| formula | symmetry | functional | remark | excess enthalpy over a mechanical mixture of Fd-3m PuZn2 and Fd-3m PuPd2 [meV atom⁻¹] |
|---|---|---|---|---|
| PuZnPd | Imma | r2SCAN | doubtful: it includes the strain energy of another functional's geometry | -60.82 |